{"compound": "RbTbTe2", "space_group": "P63/mmc", "method": "PBE", "remark": "4f moments left out", "magnetic moment [μB per atom]": 0.00}
{"compound": "CuPt-type GaInP2", "method": "HSE06", "calculated band gap [eV]": 1.54, "expt.": "band gap = 1.85 eV (CuPt-ordered, 298 K, ordered alloy, smallest gap observed)"}
{"compound": "Ta10V2O7", "space_group": "Amm2", "method": "PBE", "density [g/cm³]": 13.18, "energy above competing phases [meV/atom]": 45, "cohesive energy [eV/atom]": 7.44, "states at Fermi level [per eV per atom]": 0.49}
{"compound": "SnSiO3", "space_group": "Pm-3m", "method": "PBE", "shear modulus [GPa]": 116.7, "Young's modulus [GPa]": 294}